glassy InGaZnO₄, O atom (bonded to 1 In, 1 Ga and 1 Zn; 2.69 Å from the defect) at interstitial H (charge -1; as H on metal; nearest metals In at 1.8 Å, In at 2.2 Å, Zn at 2.4 Å, Ga at 3.1 Å and Ga at 3.3 Å)
functional: DFT (r2SCAN)
remark: such values missed their lab check; a learned potential made the glass; usually not the lowest form at this charge; includes a lasting rearrangement of the glass
¹⁷O NMR quadrupolar coupling parameter C_Q: 5.89 MHz
asymmetry parameter η of the electric field gradient tensor: 0.67

amorphous InGaZnO_x (In/Ga/Zn molar ratio 2/3/1), O atom (bonded to 2 In and 1 Ga; 2.99 Å from the defect) at an O vacancy (charge +2; the missing O was bonded to 1 In, 1 Ga and 1 Zn; nearest metals Zn at 1.7 Å, Ga at 1.9 Å, In at 2.3 Å, Ga at 3.5 Å and Ga at 3.8 Å)
functional: LAK on r2SCAN geometries
remark: such values missed their lab check; a learned potential made the glass
¹⁷O NMR quadrupolar coupling parameter C_Q: 3.14 MHz

amorphous InGaZnO_x (In/Ga/Zn molar ratio 3/2/1), O atom (bonded to 2 Ga and 1 Zn; 3.52 Å from the defect) at interstitial H (charge +1; as a hydroxyl; nearest metals Ga at 2.4 Å, Zn at 2.5 Å, Ga at 2.8 Å, Zn at 2.9 Å and Ga at 3.1 Å)
functional: DFT (r2SCAN)
remark: such values missed their lab check; a learned potential made the glass
¹⁷O NMR quadrupolar coupling parameter C_Q: 5.70 MHz
asymmetry parameter η of the electric field gradient tensor: 0.80

amorphous In-Zn oxide (In:Zn = 1:1), O atom (of a hydroxyl; neighbours Zn at 2.07 Å (which has 4 O), Zn at 2.07 Å (4 O), Zn at 2.07 Å (4 O); H at 0.987 Å; 0.99 Å from the defect) at interstitial H (charge +1; as a hydroxyl; nearest metals Zn at 2.3 Å, Zn at 2.3 Å, Zn at 2.6 Å, Zn at 2.9 Å and In at 3.0 Å)
functional: LAK on r2SCAN geometries
remark: such values missed their lab check; a learned potential made the glass; the sign means little, as η is near 1
¹⁷O NMR quadrupolar coupling parameter C_Q: -5.39 MHz
asymmetry parameter η of the electric field gradient tensor: 0.93

amorphous In-Ga oxide (In:Ga = 1:1), O atom (bonded to 2 In and 1 Ga; 2.61 Å from the defect) at an O vacancy (charge 0; the missing O was bonded to 1 In and 2 Ga; nearest metals Ga at 1.5 Å, In at 1.6 Å, Ga at 2.6 Å, Ga at 3.3 Å and In at 3.4 Å)
functional: HSE06 on r2SCAN geometries
remark: such values missed their lab check; a learned potential made the glass
¹⁷O NMR quadrupolar coupling parameter C_Q: 4.76 MHz

amorphous Ga-Zn oxide (Ga:Zn = 1:1), O atom (bonded to 1 Ga and 2 Zn; 3.07 Å from the defect) at an O vacancy holding one H (charge -1; as H on metal; the missing O was bonded to 1 Ga and 2 Zn; nearest metals Ga at 1.7 Å, Zn at 2.0 Å, Zn at 2.3 Å, Zn at 2.8 Å and Ga at 3.6 Å)
functional: HSE06 on r2SCAN geometries
remark: such values missed their lab check; a learned potential made the glass; it may ionize in a larger cell; metals trap two of the electrons
¹⁷O NMR quadrupolar coupling parameter C_Q: 3.76 MHz

amorphous oxide of Ga and Zn in the atomic ratio 1:2, O atom (bonded to 4 Zn; 3.17 Å from the defect) at an O vacancy (charge +2; the missing O was bonded to 2 Ga and 1 Zn; nearest metals Zn at 2.8 Å, Ga at 2.9 Å, Ga at 3.0 Å, Zn at 3.0 Å and Ga at 3.3 Å)
functional: DFT (r2SCAN)
remark: such values missed their lab check; a learned potential made the glass; includes a lasting rearrangement of the glass
¹⁷O NMR quadrupolar coupling parameter C_Q: 2.18 MHz
asymmetry parameter η of the electric field gradient tensor: 0.53

amorphous InGaZnO_x (In/Ga/Zn molar ratio 1/4/1), O atom (bonded to 3 Ga at 1.87 to 2.09 Å), non-defective cell, melt-quench realization 4
functional: DFT (r2SCAN)
remark: such values missed their lab check; a learned potential made the glass
¹⁷O NMR quadrupolar coupling parameter C_Q: 5.10 MHz
asymmetry parameter η of the electric field gradient tensor: 0.51

amorphous oxide of Ga and Zn in the atomic ratio 2:1, O atom (bonded to 2 Ga and 1 Zn at 1.85 to 1.94 Å), non-defective cell, melt-quench realization 4
functional: DFT (r2SCAN)
remark: such values missed their lab check; a learned potential made the glass
¹⁷O NMR quadrupolar coupling parameter C_Q: 5.67 MHz
asymmetry parameter η of the electric field gradient tensor: 0.55

amorphous oxide of In and Ga in the atomic ratio 2:1, O atom (bonded to 2 In and 1 Ga at 1.94 to 2.15 Å), non-defective cell, melt-quench realization 7
functional: HSE06 on r2SCAN geometries
remark: such values missed their lab check; a learned potential made the glass
¹⁷O NMR quadrupolar coupling parameter C_Q: -2.92 MHz

amorphous oxide of In and Zn in the atomic ratio 5:1, O atom (bonded to 4 In; 3.96 Å from the defect) at two interstitial H from a split H2 (charge 0; as one H on metal and a hydroxyl; the metals nearest to either H are In at 1.8 Å, Zn at 2.3 Å, In at 2.6 Å, In at 2.8 Å and In at 3.2 Å)
functional: LAK on r2SCAN geometries
remark: such values missed their lab check; a learned potential made the glass
¹⁷O NMR quadrupolar coupling parameter C_Q: 1.66 MHz

glassy Ga₂O₃, O atom (bonded to 3 Ga; 3.15 Å from the defect) at interstitial H (charge -1; as a hydroxyl; nearest metals Ga at 2.4 Å, Ga at 2.4 Å, Ga at 2.5 Å, Ga at 3.0 Å and Ga at 3.2 Å)
functional: LAK on r2SCAN geometries
remark: such values missed their lab check; a learned potential made the glass; metals trap two of the electrons
¹⁷O NMR quadrupolar coupling parameter C_Q: 5.74 MHz

amorphous oxide of In and Ga in the atomic ratio 1:5, O atom (bonded to 3 Ga; 2.99 Å from the defect) at interstitial H (charge +1; as a hydroxyl; nearest metals Ga at 2.3 Å, Ga at 2.5 Å, In at 2.5 Å, Ga at 2.6 Å and Ga at 3.0 Å)
functional: LAK on r2SCAN geometries
remark: such values missed their lab check; a learned potential made the glass
¹⁷O NMR quadrupolar coupling parameter C_Q: 5.15 MHz

amorphous InGaZnO_x (In/Ga/Zn molar ratio 4/1/1), O atom (bonded to 1 In, 1 Ga and 1 Zn; to 2 In, 1 Ga and 1 Zn without the defect; 1.79 Å from the defect) at an O vacancy (charge +2; the missing O was bonded to 3 In and 1 Ga; nearest metals Ga at 2.3 Å, In at 2.6 Å, In at 2.6 Å, In at 2.6 Å and Zn at 2.7 Å)
functional: HSE06 on r2SCAN geometries
remark: such values missed their lab check; a learned potential made the glass
¹⁷O NMR quadrupolar coupling parameter C_Q: -3.50 MHz

amorphous oxide of Ga and Zn in the atomic ratio 5:1, O atom (bonded to 2 Ga and 1 Zn; 2.38 Å from the defect) at an O vacancy holding one H (charge -1; as H on metal; the missing O was bonded to 2 Ga and 2 Zn; nearest metals Zn at 1.6 Å, Ga at 1.8 Å, Ga at 2.1 Å, Zn at 2.2 Å and Ga at 3.2 Å)
functional: HSE06 on r2SCAN geometries
remark: such values missed their lab check; a learned potential made the glass; metals trap two of the electrons
¹⁷O NMR quadrupolar coupling parameter C_Q: 5.81 MHz

amorphous InGaZnO_x (In/Ga/Zn molar ratio 2/1/3), O atom (neighbours Ga at 1.87 Å (which has 4 O), Zn at 2.03 Å (4 O), In at 2.06 Å (3 O), Zn at 2.17 Å (4 O); 3.27 Å from the defect) at an O vacancy (charge +2; the missing O was bonded to 2 In and 2 Zn; nearest metals In at 2.4 Å, In at 2.4 Å, Zn at 2.6 Å, Zn at 3.4 Å and Zn at 3.5 Å)
functional: LAK on r2SCAN geometries
remark: such values missed their lab check; a learned potential made the glass
¹⁷O NMR quadrupolar coupling parameter C_Q: -3.51 MHz
asymmetry parameter η of the electric field gradient tensor: 0.41

amorphous In-Zn oxide (In:Zn = 2:1), O atom (bonded to 3 In and 1 Zn; 3.95 Å from the defect) at interstitial H (charge -1; as H on metal; nearest metals Zn at 1.8 Å, In at 1.9 Å, Zn at 2.3 Å, Zn at 2.9 Å and In at 3.5 Å)
functional: DFT (r2SCAN)
remark: such values missed their lab check; a learned potential made the glass; usually not the lowest form at this charge
¹⁷O NMR quadrupolar coupling parameter C_Q: -2.46 MHz
asymmetry parameter η of the electric field gradient tensor: 0.79

amorphous In-Ga oxide (In:Ga = 3:1), O atom (bonded to 3 In; 3.61 Å from the defect) at an O vacancy (charge 0; the missing O was bonded to 3 In and 1 Ga; nearest metals In at 1.8 Å, In at 2.0 Å, Ga at 2.1 Å, In at 2.7 Å and Ga at 3.7 Å)
functional: DFT (r2SCAN)
remark: such values missed their lab check; a learned potential made the glass; it may ionize in a larger cell; the sign means little, as η is near 1
¹⁷O NMR quadrupolar coupling parameter C_Q: -2.73 MHz
asymmetry parameter η of the electric field gradient tensor: 0.90

amorphous oxide of Ga and Zn in the atomic ratio 1:5, O atom (bonded to 4 Zn; 3.13 Å from the defect) at an O vacancy holding two H (charge 0; as two H on metals; the missing O was bonded to 1 Ga and 3 Zn; nearest metals Ga at 1.6 Å, Zn at 2.1 Å, Zn at 2.2 Å, Zn at 3.0 Å and Zn at 3.5 Å)
functional: DFT (r2SCAN)
remark: such values missed their lab check; a learned potential made the glass; includes a lasting rearrangement of the glass
¹⁷O NMR quadrupolar coupling parameter C_Q: -1.36 MHz
asymmetry parameter η of the electric field gradient tensor: 0.84

amorphous oxide of In and Zn in the atomic ratio 1:5, O atom (bonded to 4 Zn; 2.55 Å from the defect) at an O vacancy (charge +2; the missing O was bonded to 1 In and 3 Zn; nearest metals Zn at 2.4 Å, Zn at 2.5 Å, Zn at 2.7 Å, Zn at 3.1 Å and In at 3.1 Å)
functional: DFT (r2SCAN)
remark: such values missed their lab check; a learned potential made the glass; includes a lasting rearrangement of the glass
¹⁷O NMR quadrupolar coupling parameter C_Q: -2.23 MHz
asymmetry parameter η of the electric field gradient tensor: 0.58

amorphous In-Ga oxide (In:Ga = 1:2), O atom (bonded to 1 In and 2 Ga; 3.22 Å from the defect) at interstitial H (charge -1; as H on metal; nearest metals In at 1.8 Å, Ga at 1.9 Å, Ga at 2.6 Å, In at 2.7 Å and Ga at 3.2 Å)
functional: DFT (r2SCAN)
remark: such values missed their lab check; a learned potential made the glass; usually not the lowest form at this charge
¹⁷O NMR quadrupolar coupling parameter C_Q: 4.03 MHz
asymmetry parameter η of the electric field gradient tensor: 0.80

amorphous InGaZnO_x (In/Ga/Zn molar ratio 2/1/2), O atom (bonded to 1 In and 3 Zn; 2.99 Å from the defect) at an O vacancy with one H 2.9 Å away (charge -1; as H on metal; the missing O was bonded to 2 Ga and 1 Zn; the metals nearest to the vacant site are In at 2.1 Å, In at 2.1 Å, Zn at 2.2 Å, Zn at 3.3 Å and Ga at 3.4 Å)
functional: HSE06 on r2SCAN geometries
remark: such values missed their lab check; a learned potential made the glass; it may ionize in a larger cell; metals trap two of the electrons, and in HSE06 such forms are almost never as stable as charge +1; includes a lasting rearrangement of the glass
¹⁷O NMR quadrupolar coupling parameter C_Q: -1.46 MHz

amorphous oxide of In and Zn in the atomic ratio 1:3, O atom (bonded to 1 In and 3 Zn; 3.49 Å from the defect) at an O vacancy holding one H (charge -1; as H on metal; the missing O was bonded to 1 In and 3 Zn; nearest metals Zn at 1.5 Å, Zn at 1.9 Å, In at 2.2 Å, Zn at 2.7 Å and Zn at 2.9 Å)
functional: LAK on r2SCAN geometries
remark: such values missed their lab check; a learned potential made the glass; it may ionize in a larger cell; metals trap two of the electrons, and in HSE06 such forms are almost never as stable as charge +1
¹⁷O NMR quadrupolar coupling parameter C_Q: 1.08 MHz

amorphous In-Ga-Zn oxide (In:Ga:Zn = 1:2:1), O atom (bonded to 2 Ga and 2 Zn; 3.38 Å from the defect) at interstitial H (charge +1; as a hydroxyl; nearest metals Ga at 2.4 Å, Ga at 2.8 Å, Ga at 2.8 Å, Zn at 2.8 Å and Ga at 2.9 Å)
functional: DFT (r2SCAN)
remark: such values missed their lab check; a learned potential made the glass; includes a lasting rearrangement of the glass
¹⁷O NMR quadrupolar coupling parameter C_Q: 2.24 MHz
asymmetry parameter η of the electric field gradient tensor: 0.76